compound  case  theory  remark  quadrupole interaction constant C_Q of the ⁷¹Ga nucleus [MHz]  quadrupolar asymmetry parameter ηQ
amorphous InGaZnO4 quenched at 3 K/ps  Ga atom (bonded to 4 O; 3.94 Å from the defect) at an O vacancy (charge 0; the missing O was bonded to 2 In and 1 Ga; nearest metals Ga at 1.5 Å, In at 1.8 Å, In at 2.4 Å, Zn at 3.2 Å and Zn at 3.2 Å)  r2SCAN  such values missed their lab check; a learned potential made the glass  -3.1  0.28